With PBEsol+SOC, we obtain for a (110)-oriented Mn2IrAl surface (space group F-43m) (t_film = 4.1 Å) (remark: doubtful: it includes the strain energy of another functional's geometry) a specific surface energy of 1.93 J m⁻². Calculations on the (100) surface of ZnTiO3 (space group P-1) (9.9 Å film) with TM (remark: doubtful: it includes the strain energy of another functional's geometry) yield a specific surface energy of 0.58 J m⁻². With HSE, we obtain for a (11-20)-oriented ZnMoN2 surface (space group P63mc) (t_film = 5.8 Å) (remark: doubtful: it includes the strain energy of another functional's geometry) a specific surface energy of 2.63 J m⁻². Calculations on a (10-10)-oriented CaTaN2 surface (space group R-3m) (t_film = 5.4 Å) with HSE03+SOC (remark: doubtful: it includes the strain energy of another functional's geometry) yield a specific surface energy of 1.92 J m⁻². With vdW-DF-cx, we obtain for a (110)-oriented TiMo2Al surface (space group F-43m) (t_film = 6.6 Å) (remark: doubtful: it includes the strain energy of another functional's geometry) a specific surface energy of 2.58 J m⁻². With HSE, we obtain for a (100)-oriented Sc4AsTe3 surface (space group I4/mmm) (t_film = 11.4 Å) (remark: doubtful: it includes the strain energy of another functional's geometry) a specific surface energy of 0.37 J m⁻². With HSEsol, we obtain for the (100) surface of SrCa2Ga2 (space group I4/mmm) (7.3 Å film) (remark: doubtful: it includes the strain energy of another functional's geometry) a specific surface energy of 0.59 J m⁻². With HSE, we obtain for the (001) surface of Ti3MoC3 (space group Cmcm) (10.7 Å film) (remark: doubtful: it includes the strain energy of another functional's geometry) a specific surface energy of 1.86 J m⁻². With PET-OMAD-S (machine-learned potential), we obtain for a (11-20)-oriented Ta2BP surface (space group P63/mmc) (t_film = 5.0 Å) a specific surface energy of 3.13 J m⁻². With HISS, we obtain for a (11-20)-oriented In4P3As surface (space group P3m1) (t_film = 8.4 Å) (remark: doubtful: it includes the strain energy of another functional's geometry) a specific surface energy of 0.63 J m⁻². With PET-MAD-S 1.6+D3(BJ) (machine-learned potential), we obtain for a (100)-oriented Ga3Al2P5 surface (space group Imm2) (t_film = 7.7 Å) a specific surface energy of 1.08 J m⁻². With PET-MAD-S 1.6 (machine-learned potential), we obtain for a (010)-oriented Ba4SbBr5 surface (space group C2/m) (t_film = 7.4 Å) a specific surface energy of 0.40 J m⁻². With r²SCAN, we obtain for the (001) surface of Tl2CdGeS4 (space group I-42m) (13.0 Å film) a specific surface energy of 0.84 J m⁻². Calculations on the (11-20) surface of Au3Zn (space group P-6m2) (7.3 Å film) with DFT-LDA (remark: doubtful: it includes the strain energy of another functional's geometry) yield a specific surface energy of 1.69 J m⁻². With GGA-PBEsol, we obtain for a (101)-oriented Sc3CuAl2 surface (space group P4/mmm) (t_film = 12.3 Å) a specific surface energy of 1.70 J m⁻². With r²SCAN+rVV10, we obtain for a (110)-oriented MgSc2Fe surface (space group P4/mmm) (t_film = 6.6 Å) (remark: doubtful: the cells may be in different spin or electronic states, so their differences needn't come from the stated change) a specific surface energy of 1.74 J m⁻². Calculations on the (010) surface of CaLa2ZrO6 (space group P21/c) (12.0 Å film) with r²SCAN+D3(BJ)-ATM yield a specific surface energy of 1.25 J m⁻². With GGA-PBEsol, we obtain for a (100)-oriented VSnO4 surface (space group I41md) (t_film = 9.8 Å) (remark: doubtful) a specific surface energy of 0.53 J m⁻². Calculations on a (100)-oriented CaFe2SiP surface (space group I4mm) (t_film = 7.7 Å) with PET-OMat-S (machine-learned potential) yield a specific surface energy of 1.75 J m⁻². Calculations on a (10-10)-oriented Sc3NiAl5 surface (space group P-62m) (t_film = 17.3 Å) with SevenNet-l3i5 (machine-learned potential) yield a specific surface energy of 1.26 J m⁻². With r²SCAN, we obtain for a (100)-oriented Pb2HfRuO6 surface (space group I4/m) (t_film = 8.5 Å) a specific surface energy of 1.21 J m⁻². With GGA-PBEsol, we obtain for the (0001) surface of PdAu2Zn2 (space group R-3m) (9.5 Å film) a specific surface energy of 1.13 J m⁻². With HSE, we obtain for a (001)-oriented CaPb4S5 surface (space group Immm) (t_film = 10.4 Å) (remark: doubtful: it includes the strain energy of another functional's geometry) a specific surface energy of 0.55 J m⁻². With r²SCAN, we obtain for a (101)-oriented Zr3Ti2Ag surface (space group P4/mmm) (t_film = 11.9 Å) a specific surface energy of 1.77 J m⁻².